Simulation summary

| Compound | Case | Method | Length of the shortest adsorbate-to-surface C-Pd bond [angstrom] |
|---|---|---|---|
| MeCpPtMe3 adsorbed on clean Pd(111) | non-dissociative adsorption, θ = 0.95 nm⁻² | rev-vdW-DF2 | 2.25 |